Simulation summary

We ran RPBE//r²SCAN+rVV10 on the reaction Hf* + ZrCl4(g) → [1 Zr in Hf's place]* + HfCl4(g) at a top Hf atom (originally bonded to 6 O) on bare monoclinic HfO2(-111) (1.31 nm² cell) (remark: not checked against measurements) and found that its reaction energy for the conversion step is 0.01 eV.
When the reaction In* + BBr3(g) → [1 B in In's place]* + InBr3(g) at a top In atom (originally bonded to 5 O) on adsorbate-free In2O3(111) (bixbyite) (1.78 nm² cell) is calculated with r²SCAN+rVV10 (remark: not checked against measurements), the reaction energy for the conversion step is -0.88 eV.
We ran RPBE//r²SCAN+rVV10 on the reaction Zn* + SiBr4(g) → [1 Si in Zn's place, with 2 Br adsorbed]* + ZnBr2(g) at a top Zn atom (originally bonded to 3 O) on bare wurtzite ZnO(10-10) (1.34 nm² cell) (remark: not checked against measurements) and found that its reaction energy for the conversion step is -3.29 eV.
When the reaction Zr* + SiF4(g) → [1 Si in Zr's place]* + ZrF4(g) at a top Zr atom (originally bonded to 6 O) on bare monoclinic ZrO2(-111) (1.33 nm² cell) is calculated with RPBE//r²SCAN+rVV10 (remark: not checked against measurements), the reaction energy for the conversion step is 1.26 eV.